Calculations on K$_3$Li$_2$ZnF$_8$ (C2/m) with HSE06 yield a calculated band gap of 2.6 eV. Calculations on FeSb$_2$O$_4$ (P4$_2$/m) with r2SCAN+U yield a calculated band gap of 1.1 eV. Calculations on C$_{12}$H$_{12}$O$_3$S (P-1) with HSE06 yield a calculated band gap of 4.1 eV. With r2SCAN, we obtain for Pd$_3$Au$_2$Zn$_2$ (C2/m) a calculated band gap of 0.0 eV.